ZrSi3C2Ge2 (No. 156) was studied in PBEsol, where its density of electronic states g(E) within roughly 0.2 eV on either side of the Fermi level equals 0.330 states/eV per atom.